Simulation summary

| Formula | Space group | System | Method | Remark | Result | experiment |
|---|---|---|---|---|---|---|
| C2 Ta1 Ti3 | R$\bar{3}$m | - | r²SCAN+rVV10 | - | ΔE$_{f}$ -0.70 eV atom⁻¹ | - |
| Ti3P-type Ta$_{3}$Ge | - | Ni$_{\mathrm{i}}$ | LDA | - | binding energy of an extra nickel atom to the host lattice -1.84 eV; volume occupied by a single inserted Ni atom 13.2 Å^3; ΔM$_{tot}$ of the cell on adding one Ni atom 0.00 Bohr magnetons | - |
| UCoSn | P-62m | - | r²SCAN | - | elongation of the Wulff polyhedron 1 | - |
| Bi7 In9 O24 | P1 | nonmagnetic calculation | r²SCANh | - | computed energy band gap 3.74 eV | - |
| Ag1 Ba1 Zn1 | P$\bar{6}$m2 | - | r²SCAN | - | total magnetic moment per atom 0.00 μB/atom | - |
| Pr1 S2 Tl1 | R$\bar{3}$m | - | HSE06 | 4f levels left out | computed E$_{g}$^dir 3.01 eV; computed energy gap including spin-orbit interaction 2.26 eV | - |
| AgCd3 | P-6m2 | - | r²SCAN+rVV10 | - | total magnetic moment per atom 0.00 μB/atom | - |
| Li1 P1 Sr1 | P6$_{3}$/mmc | - | derived from r²SCAN, and from the RPA on the lowest face (on RPBE's orbitals, with r²SCAN's relaxation) | - | RPA-based ideal brittle fracture toughness K$_{G}$ 0.382 MPa √m | - |
| Na2 S4 Si1 Zn1 | I$\bar{4}$ | - | HSE06 | - | total magnetic moment per atom 0.00 μB/atom | - |
| Ba4 Nb2 O9 | P6$_{3}$/m | - | DD-r²SCANH with spin-orbit coupling | - | minimum direct energy gap less the fundamental gap with the dielectric-dependent hybrid DD-r²SCANH 0.00 eV | - |
| Ba1 C2 N4 Zn1 | Pbca | - | r²SCAN+rVV10 | - | calculated density 3.93 g/cm3; energy relative to the most stable decomposition products -35 meV atom⁻¹; atomisation energy per atom 5.43 eV atom⁻¹ | - |
| In1 N1 | - | - | r²SCAN | - | calculated density 6.86 g/cm3; atomisation energy per atom 3.69 eV atom⁻¹ | density 6.81 g/cm³ (298 K), cohesive energy 3.86 eV per atom (heats of formation) |
| Ba2 F20 Ni1 Zr3 | P1 | - | r²SCAN | - | calculated density 4.10 g/cm3; energy relative to the most stable decomposition products 55 meV atom⁻¹; atomisation energy per atom 5.31 eV atom⁻¹ | - |
| HgBeSe2 | I-42d | - | r²SCAN | - | bulk modulus B$_{0}$ 63 GPa | - |
| C1 Hf1 Nb1 | Pmn2$_{1}$ | (011) surface | r²SCAN | - | surface energy per unit area 2.63 J/m^2 | - |
| Ga2 Mo1 O6 | P4$_{2}$/mnm | (001) surface, on: cation | r²SCAN+rVV10 | - | E$_{ads}$(CO) on a metal or metalloid ion -0.61 eV | - |